First-principles data

CoPt2Ni2 (R3m), (11-20) surface plane, 5.3 Å thick film by PBEsol => mean nearest-neighbour distance 2.405 Å, slab thickness between the outermost nuclei 4.059 Å, min. internuclear distance 2.315 Å